{"formula": "isolated neutral Sb–Pt atom pair", "case": "lowest-energy state found, zero impact parameter, as a function of c.m. collision energy", "xc": "scalar-relativistic PBE0", "remark": "not checked against measurements; lacks spin-orbit coupling, which matters here", "distance of closest approach r0 at E = 1 eV [angstrom]": 1.909, "distance of closest approach r0 at E = 3 eV [angstrom]": 1.846, "distance of closest approach r0 at E = 10 eV [angstrom]": 1.706, "distance of closest approach r0 at E = 30 eV [angstrom]": 1.518, "distance of closest approach r0 at E = 100 eV [angstrom]": 1.264}
{"formula": "isolated neutral Al–Pt atom pair", "case": "lowest-energy state found, zero impact parameter, as a function of c.m. collision energy", "xc": "scalar-relativistic ωB97M-V", "remark": "not checked against measurements; lacks spin-orbit coupling, which matters here", "distance of closest approach r0 at E = 1 eV [angstrom]": 1.671, "distance of closest approach r0 at E = 3 eV [angstrom]": 1.610, "distance of closest approach r0 at E = 10 eV [angstrom]": 1.471, "distance of closest approach r0 at E = 30 eV [angstrom]": 1.279, "distance of closest approach r0 at E = 100 eV [angstrom]": 1.033}
{"formula": "isolated neutral Na–Cs atom pair", "case": "lowest-energy state found, zero impact parameter, as a function of c.m. collision energy", "xc": "scalar-relativistic CCSD(T)", "remark": "not checked against measurements", "distance of closest approach r0 at E = 1000 eV [angstrom]": 0.526}
{"formula": "isolated neutral Be–Cl atom pair", "case": "lowest-energy state found, zero impact parameter, as a function of c.m. collision energy", "xc": "scalar-relativistic LDA", "remark": "not checked against measurements", "distance of closest approach r0 at E = 1 eV [angstrom]": 1.285, "distance of closest approach r0 at E = 3 eV [angstrom]": 1.234, "distance of closest approach r0 at E = 10 eV [angstrom]": 1.114, "distance of closest approach r0 at E = 30 eV [angstrom]": 0.932, "distance of closest approach r0 at E = 100 eV [angstrom]": 0.654, "distance of closest approach r0 at E = 300 eV [angstrom]": 0.4395}
{"formula": "an isolated pair of neutral He and Ga atoms", "case": "lowest electronic state found, head-on collision, by centre-of-mass energy", "xc": "scalar-relativistic LDA", "remark": "not checked against measurements", "distance of closest approach r0 at E = 1 eV [angstrom]": 1.627, "distance of closest approach r0 at E = 3 eV [angstrom]": 1.339, "distance of closest approach r0 at E = 10 eV [angstrom]": 1.047, "distance of closest approach r0 at E = 30 eV [angstrom]": 0.810, "distance of closest approach r0 at E = 100 eV [angstrom]": 0.566, "distance of closest approach r0 at E = 300 eV [angstrom]": 0.3747}
{"formula": "isolated neutral Pd–I atom pair", "case": "lowest-energy state found, zero impact parameter, as a function of c.m. collision energy", "xc": "scalar-relativistic ωB97M-V", "remark": "not checked against measurements", "distance of closest approach r0 at E = 1 eV [angstrom]": 1.987, "distance of closest approach r0 at E = 3 eV [angstrom]": 1.890, "distance of closest approach r0 at E = 10 eV [angstrom]": 1.709, "distance of closest approach r0 at E = 30 eV [angstrom]": 1.491, "distance of closest approach r0 at E = 100 eV [angstrom]": 1.225, "distance of closest approach r0 at E = 300 eV [angstrom]": 0.982}
{"formula": "isolated neutral Ru–Ag atom pair", "case": "lowest-energy state found, zero impact parameter, as a function of c.m. collision energy", "xc": "scalar-relativistic MP2", "remark": "not checked against measurements; less sure, as one determinant describes the pair poorly", "distance of closest approach r0 at E = 3000 eV [angstrom]": 0.4983}
{"formula": "isolated neutral Cl–Ta atom pair", "case": "lowest-energy state found, zero impact parameter, as a function of c.m. collision energy", "xc": "scalar-relativistic Hartree-Fock", "remark": "not checked against measurements; lacks spin-orbit coupling, which matters here", "distance of closest approach r0 at E = 1 eV [angstrom]": 1.803, "distance of closest approach r0 at E = 3 eV [angstrom]": 1.731, "distance of closest approach r0 at E = 10 eV [angstrom]": 1.573, "distance of closest approach r0 at E = 30 eV [angstrom]": 1.354, "distance of closest approach r0 at E = 100 eV [angstrom]": 1.073}
{"formula": "isolated neutral Kr–Sn atom pair", "case": "lowest-energy state found, zero impact parameter, as a function of c.m. collision energy", "xc": "scalar-relativistic PBE0", "remark": "not checked against measurements", "distance of closest approach r0 at E = 1000 eV [angstrom]": 0.680, "distance of closest approach r0 at E = 3000 eV [angstrom]": 0.4783}
{"formula": "an isolated pair of neutral Cl and Os atoms", "case": "lowest electronic state found, head-on collision, by centre-of-mass energy", "xc": "scalar-relativistic CCSD(T)", "remark": "not checked against measurements; lacks spin-orbit coupling, which matters here", "distance of closest approach r0 at E = 1 eV [angstrom]": 1.702, "distance of closest approach r0 at E = 3 eV [angstrom]": 1.640, "distance of closest approach r0 at E = 10 eV [angstrom]": 1.501, "distance of closest approach r0 at E = 30 eV [angstrom]": 1.304, "distance of closest approach r0 at E = 100 eV [angstrom]": 1.056}
{"formula": "isolated neutral Ne–Xe atom pair", "case": "lowest-energy state found, zero impact parameter, as a function of c.m. collision energy", "xc": "scalar-relativistic PBE0", "remark": "the same calculation in r2SCAN missed its lab check on noble gases' repulsion below 80 eV", "distance of closest approach r0 at E = 1000 eV [angstrom]": 0.508, "distance of closest approach r0 at E = 3000 eV [angstrom]": 0.3375}
{"formula": "isolated neutral Na–Pt atom pair", "case": "lowest-energy state found, zero impact parameter, as a function of c.m. collision energy", "xc": "scalar-relativistic r2SCAN", "remark": "not checked against measurements", "distance of closest approach r0 at E = 300 eV [angstrom]": 0.764, "distance of closest approach r0 at E = 1000 eV [angstrom]": 0.539, "distance of closest approach r0 at E = 3000 eV [angstrom]": 0.371}
{"formula": "isolated neutral Se–Ag atom pair", "case": "lowest-energy state found, zero impact parameter, as a function of c.m. collision energy", "xc": "scalar-relativistic ωB97M-V", "remark": "not checked against measurements", "distance of closest approach r0 at E = 1 eV [angstrom]": 1.867, "distance of closest approach r0 at E = 3 eV [angstrom]": 1.774, "distance of closest approach r0 at E = 10 eV [angstrom]": 1.596, "distance of closest approach r0 at E = 30 eV [angstrom]": 1.378, "distance of closest approach r0 at E = 100 eV [angstrom]": 1.121, "distance of closest approach r0 at E = 300 eV [angstrom]": 0.894}
{"formula": "isolated neutral W–Au atom pair", "case": "lowest-energy state found, zero impact parameter, as a function of c.m. collision energy", "xc": "scalar-relativistic Hartree-Fock", "remark": "not checked against measurements; lacks spin-orbit coupling, which matters here", "distance of closest approach r0 at E = 1 eV [angstrom]": 2.206, "distance of closest approach r0 at E = 3 eV [angstrom]": 2.048, "distance of closest approach r0 at E = 10 eV [angstrom]": 1.801, "distance of closest approach r0 at E = 30 eV [angstrom]": 1.539, "distance of closest approach r0 at E = 100 eV [angstrom]": 1.249, "distance of closest approach r0 at E = 300 eV [angstrom]": 1.010}
{"formula": "an isolated pair of neutral H and Pd atoms", "case": "lowest electronic state found, head-on collision, by centre-of-mass energy", "xc": "scalar-relativistic LDA", "remark": "not checked against measurements", "distance of closest approach r0 at E = 1 eV [angstrom]": 1.058, "distance of closest approach r0 at E = 3 eV [angstrom]": 0.995, "distance of closest approach r0 at E = 10 eV [angstrom]": 0.864, "distance of closest approach r0 at E = 30 eV [angstrom]": 0.699, "distance of closest approach r0 at E = 100 eV [angstrom]": 0.507, "distance of closest approach r0 at E = 300 eV [angstrom]": 0.3444}
{"formula": "isolated neutral Ba–Re atom pair", "case": "lowest-energy state found, zero impact parameter, as a function of c.m. collision energy", "xc": "scalar-relativistic MP2", "remark": "not checked against measurements", "distance of closest approach r0 at E = 300 eV [angstrom]": 1.016}